DFT (PBEsol) gives the (100) surface of ε-Ag3Sn [Pmmn] (4.8 Å slab) a near-Fermi-level density of states (DOS, window half-width ≈ 0.2 eV) of 0.466 states/eV per atom.

DFT (PBEsol) predicts that Pd6Cu2Ge [P-62m] has a near-Fermi-level density of states (DOS, window half-width ≈ 0.2 eV) of 0.488 states/eV per atom, a modulus of rigidity (Hill average) of 49.05 GPa, an isotropic Young's modulus in the Voigt–Reuss–Hill (VRH) scheme of 135.2 GPa, a C11 of 252.8 GPa, a C12 of 178.7 GPa and a C13 of 136.0 GPa.

MS0 predicts that Rh5Pt [P4/mmm] has a near-Fermi-level density of states (DOS, window half-width ≈ 0.2 eV) of 1.243 states/eV per atom.

HSE06 hybrid DFT predicts that the (100) surface of GdCuGa3 [I4mm] (4.1 Å slab) (remark: doubtful) has a near-Fermi-level density of states (DOS, window half-width ≈ 0.2 eV) of 0.264 states/eV per atom.

r2SCAN meta-GGA predicts that the (11-20) surface of Mn2AuC [R-3m] (7.2 Å slab) has a near-Fermi-level density of states (DOS, window half-width ≈ 0.2 eV) of 0.481 states/eV per atom, a spin polarization near the Fermi level of -13.72 % and a maximum atom-resolved spin moment of 3.418 μ_B.

r2SCAN meta-GGA predicts that the (110) surface of ordered Mg0.5Zn0.5Ag [Fm-3m] (9.0 Å slab) has a near-Fermi-level density of states (DOS, window half-width ≈ 0.2 eV) of 0.322 states/eV per atom.

optPBE-vdW predicts that the (101) surface of CaPd4Sn2 [I4/mcm] (14.5 Å slab) has a near-Fermi-level density of states (DOS, window half-width ≈ 0.2 eV) of 0.415 states/eV per atom.

DFT (PBEsol) predicts that the (11-20) surface of TaFeB4 [P6/mmm] (7.7 Å film) has a near-Fermi-level density of states (DOS, window half-width ≈ 0.2 eV) of 0.507 states/eV per atom, a spin polarization near the Fermi level of -32.91 % and a maximum atom-resolved spin moment of 1.297 μ_B.

DFT (PBEsol) gives the (10-10) surface of Hf2TlC MAX phase (14.3 Å slab) a near-Fermi-level density of states (DOS, window half-width ≈ 0.2 eV) of 0.489 states/eV per atom.

DFT-LDA predicts that the (101) surface of tetragonal VIr (17.4 Å slab) has a near-Fermi-level density of states (DOS, window half-width ≈ 0.2 eV) of 0.717 states/eV per atom.

r2SCAN meta-GGA predicts that the (010) surface of TiNbAl6 [C2/m] (3.8 Å film) has a near-Fermi-level density of states (DOS, window half-width ≈ 0.2 eV) of 0.769 states/eV per atom.

r2SCAN+SOC predicts that the (110) surface of Ba3CuIn [C2/m] (8.4 Å slab) has a near-Fermi-level density of states (DOS, window half-width ≈ 0.2 eV) of 0.993 states/eV per atom.